crystal & space group & functional & hole mass 5° off [10$\bar{1}$] [m₀] & hole effective mass m$_{h}$* at 12° from the b* axis [m₀] & hole mass 15° off [101] [m₀] \\
\hline
La$_{2}$B$_{4}$O$_{9}$ & P$\bar{1}$, triclinic & r2SCAN & 4.8 & 11 & 20 \\